In-Ga-Zn oxide (amorphous, 2:1:3 metal atomic ratio), In atom (bonded to 6 O; 3.94 Å from the defect) at interstitial H (charge -1; as a hydroxyl; nearest metals Zn at 2.5 Å, Zn at 2.6 Å, Zn at 2.6 Å, Ga at 2.7 Å and In at 2.7 Å) | r²SCAN (remark: not checked against measurements; a learned potential made the glass; it may ionize in a larger cell; metals trap two of the electrons, and in HSE06 such forms are almost never as stable as charge +1; without the cell's charged background, about 0.2 eV higher per unit of positive charge; with the core hole its sign may differ) | initial-state In 1s binding-energy shift (relative to its element's mean in the defect-free film) 0.22 eV | initial-state In 1s binding-energy shift (relative to the same atom without the defect) 0.16 eV
Lu-doped In₂O₃ (Ia-3, 4.8×10²⁰ cm⁻³, 1.56% of In sites substituted), ordered neutral dopants, site CN = 6 (O neighbors), undoped-host lattice (r2SCAN), site sym. 2, w/o SOC | TASK on r²SCAN geometries (remark: not checked against measurements; another form is close in energy, and other methods may prefer it) | calculated gap between the doped cell's filled and empty bands (at the sampled k-points) 2.710 eV